Computed values

Q: What does RPBE on r²SCAN geometries give for gold in place of an niobium atom in amorphous Ni₆₀Nb₄₀ (site-averaged) (remark: the same calculation in r2SCAN missed its lab check; a learned potential made the glass; only 2 sites gave a value; sites were chosen for an easy hop of the host's atom)?
A: The activation energy of the vacancy hop relative to Nb's own (barrier difference less binding) is 0.06 eV.